First-principles data

GAM gives K5PtAgO2 (space group P4/mmm) an average DOS within approximately ±0.2 eV of the Fermi level of 0.938 states/eV per atom, a G_VRH of 11.32 GPa, a Young's modulus (Voigt–Reuss–Hill average) of 28.47 GPa, a c11 of 38.73 GPa, a c12 of 5.72 GPa and a c13 of 8.53 GPa.
r²SCAN predicts that YPd4Cu2Al (space group R-3m) has an average DOS within approximately ±0.2 eV of the Fermi level of 0.396 states/eV per atom.